Calculated properties

crystal & space group & case & theory & remark & result \\
\hline
Si$_{2}$CGe & Pmn2$_{1}$ & under uniaxial strain of +2.4% in the [010] direction & rev-vdW-DF2 & - & DOS near E$_{F}$ (about ±0.2 eV) 0.170 states/eV per atom \\
VF5 & P4/n & at 6 GPa & r2SCAN+D3(BJ) & - & lowest optical phonon frequency at Γ (imaginary shown as negative) 120.5 cm-1 \\
Pt$_{2}$ZrCa & P4/mmm & - & DFT-PBEsol & - & ρλ along the c-axis 12.56 10⁻¹⁶ Ω m²; Voigt-Reuss-Hill Poisson ratio ν$_{VRH}$ 0.330; longitudinal acoustic velocity (polycrystalline average) 3.772 km s⁻¹; polycrystalline transverse sound velocity 1.899 km s⁻¹; θ$_{D}$ from elastic constants 234.1 K \\
HgAg$_{2}$Br$_{2}$I$_{2}$ & P1 & (010) in-plane biaxial strain of +1.5%, no out-of-plane cell relaxation & DFT (r2SCAN) & - & strain energy per atom 1.520 meV/atom; ⟨σ$_{∥}$⟩ (tension positive) 0.443 GPa \\
VNbB$_{8}$ & C2/m & pressurized to 12 GPa & HISS & - & atomic volume 8.0 Å³ per atom \\
NiSi2 & Fm-3m & -0.75% biaxial strain in the (110) plane & HISS & without LO-TO splitting & highest-frequency Γ mode without LO–TO splitting 359 cm-1 \\
ordered In$_{0.5}$Al$_{0.5}$Se & I4/mcm & - & PET-OMAD-S (machine-learned potential) & - & incompressibility 31 GPa \\
Cu2AuIn & P4/mmm & - & DFT-PBEsol & - & direction-averaged resistivity scaling figure of merit (ρ$_{0λ}$) 8.381 10⁻¹⁶ Ω m²; ρλ perpendicular to the c-axis 8.321 10⁻¹⁶ Ω m²; ρλ along the c-axis 8.505 10⁻¹⁶ Ω m²; Voigt-Reuss-Hill Poisson ratio ν$_{VRH}$ 0.381; longitudinal acoustic velocity (polycrystalline average) 3.917 km s⁻¹; polycrystalline transverse sound velocity 1.719 km s⁻¹ \\
Li$_{4}$W$_{3}$Ta$_{3}$ & Amm2 & - & r2SCAN+D3(BJ) & - & DOS near E$_{F}$ (about ±0.4 eV) 0.751 states/eV per atom \\
CrMoB$_{2}$ & Amm2 & - & DFT-PBEsol & - & lowest optical phonon frequency at Γ (imaginary shown as negative) 243.5 cm-1 \\
Cs2LiSbCl6 & Fm-3m & - & hybrid DFT (HSE06) & - & D$_{calc}$ 3.411 g/cm3; mean nearest-neighbor separation 2.860 Å; unit-cell edge length a 10.57 Å; ⟨d⟩ from the Sb site to its 6 NNs 2.648 Å \\
ordered Hg$_{0.6}$Zn$_{0.4}$Te & I$\bar{4}$m2 & - & DFT (LDA) & - & heat of formation -0.24 eV/atom \\
AlRbSe$_{2}$ & R$\bar{3}$m & - & LC-ωPBE & - & calculated electronic band gap 7.45 eV \\
CuAuHf & P4/nmm & - & PET-OMat-S (machine-learned potential) & - & heat of formation -0.35 eV/atom \\
alpha-V$_{2}$Zn$_{2}$O$_{7}$ & - & under uniaxial strain of -0.5% in the [001] direction & r2SCAN+rVV10 & - & strain energy per atom 0.115 meV/atom; longitudinal stress in uniaxial tension (+) or compression (−) -0.523 GPa \\
ZrOHI & R$\bar{3}$m & - & MACE-MPA-0+D3(BJ) (machine-learned potential) & - & lowest optical phonon frequency at Γ (imaginary shown as negative) 48.53 cm-1 \\
CdMg4O5 & I-4m2 & - & r2SCAN+D4 & - & ε$_{∞}$ (isotropic average) 3.243; mean long-wavelength refractive index 1.801; birefringence Δn (n$_{e}$ − n$_{o}$) -0.011 \\
SiC & P4$_{2}$/mnm & - & non-SCC DFTB (tight binding) & - & ΔE relative to P63mc 162.8 meV/atom \\
InCu$_{2}$ScO$_{4}$ & P$\bar{3}$m1 & - & DFT (r2SCAN) & - & unit-cell edge length a 3.260 Å; lattice parameter c 11.46 Å; D$_{calc}$ 5.524 g/cm3; mean nearest-neighbor separation 1.904 Å \\
PbSi$_{4}$C & Imm2 & under uniaxial strain of -2.4% in the [010] direction & DFT (r2SCAN) & - & unit cell dimension b 3.796 Å; D$_{calc}$ 4.823 g/cm3; mean nearest-neighbor separation 2.200 Å; average transverse strain 0.628 % \\
Mg3BiClI2 & Pm & - & hybrid DFT (HSE06) & - & heat of formation -0.98 eV/atom \\
Sn$_{2}$AlZn$_{3}$Y$_{3}$La$_{3}$ & Imm2 & keeping the La$_{3}$Y$_{3}$Zn$_{3}$AlGa$_{2}$ lattice & hybrid DFT (HSE06) & - & DOS near E$_{F}$ (about ±0.4 eV) 0.444 states/eV per atom \\
CaNaP & P4/nmm & - & DFT (LDA) & without LO-TO splitting & highest-frequency Γ mode without LO–TO splitting 276 cm-1 \\
RuIr$_{2}$MnV$_{2}$ & I4mm & - & AM05 & doubtful: it includes the strain energy of another functional's geometry & heat of formation -0.19 eV/atom \\
Ta3Nb2Ag & P4/mmm & - & LDA+SOC & - & DOS near E$_{F}$ (about ±0.2 eV) 0.971 states/eV per atom \\
PdCa$_{2}$ & I4/mcm & - & DFT (r2SCAN) & - & calculated electronic band gap 0.00 eV \\
Ag$_{3}$TiSe$_{4}$ & P$\bar{4}$3m & - & DFT-PBEsol & - & heat of formation -0.41 eV/atom \\
Zr4Cu & I4/mmm & - & DFT (r2SCAN) & - & DOS near E$_{F}$ (about ±0.2 eV) 0.860 states/eV per atom; direction-averaged ω$_{p}$ 3.478 eV; bare c-axis plasma frequency ω$_{p}$,c 2.626 eV; direction-averaged resistivity scaling figure of merit (ρ$_{0λ}$) 16.52 10⁻¹⁶ Ω m²; ρλ perpendicular to the c-axis 13.27 10⁻¹⁶ Ω m²; ρλ along the c-axis 32.48 10⁻¹⁶ Ω m² \\
BiInRb$_{2}$I$_{6}$ & R3 & - & PET-OMAD-S (machine-learned potential) & - & lowest optical phonon frequency at Γ (imaginary shown as negative) 23.22 cm-1 \\
NiPt$_{3}$Zr$_{4}$Ge$_{4}$ & R3m & - & DFT (r2SCAN) & - & lowest optical phonon frequency at Γ (imaginary shown as negative) 56.17 cm-1; orientation-averaged phonon thermal conductivity at room temperature 9.131 W/(m K); 300 K lattice thermal conductivity (LTC) transverse to the c axis 10.37 W/(m K); average κ$_{L}$ at room temperature (isotopically pure) 9.365 W/(m K) \\
MgZr3Ir2NiAl2 & Amm2 & - & hybrid DFT (HSE06) & doubtful: it relaxed to a cell whose proportions differ from the given one's by over 8% & calculated electronic band gap 0.00 eV \\
ZnTi$_{3}$N$_{2}$ & P6$_{3}$/mmc & - & r2SCAN+D3(BJ) & - & DOS near E$_{F}$ (about ±0.4 eV) 0.490 states/eV per atom \\